DFT results

* a-SiO₂ slab with 4.1 surface OH per nm², reaction MeSH → SMe* + H* (by S-H scission, opening one of the surface's Si-O bonds; MeSH = methanethiol), A = 1.45 nm² per cell: rev-vdW-DF2//r2SCAN+rVV10 (remark: r2SCAN+rVV10 missed its lab check on barriers; a lower path may exist; one patch of a glass that a learned potential made; the slab has a lower form) activation barrier (from the adsorbed state) 1.68 eV, transition-state energy (relative to the separated reactants) 1.01 eV